{"compound": "Ga vacancy near the interface between Al2SiO5 and GaN(0001)", "system": "4.1 Å deep in GaN from interface 2, the N-polar (000-1) face of GaN in contact with Al2SiO5, 4-fold N coordinated", "method": "DFT-HSE06", "remark": "one site in one model; this method missed its lab check", "vertical transition level relative to the valence band maximum of GaN, q = 0 → -1 [eV]": 2.07, "lattice relaxation energy following the vertical 0 → -1 transition [eV]": 0.55, "vertical transition level relative to the valence band maximum of GaN, q = -1 → 0 [eV]": 0.98, "lattice relaxation energy following the vertical -1 → 0 transition [eV]": 0.55, "mass-weighted atomic displacement on charge capture or emission, ΔQ (0/-1) [amu^½ Å]": 1.8}
{"compound": "ZrF4 in the amorphous phase", "system": "reaction ZrH3* + F* + H2(g) → ZrH4* + HF(g) at a top Zr atom (originally bonded to 6 F), 1.39 nm² surface cell", "method": "rev-vdW-DF2//r2SCAN+rVV10", "remark": "not checked against measurements; one site of one small amorphous model", "reaction energy of the ligand uptake step [eV]": 2.02}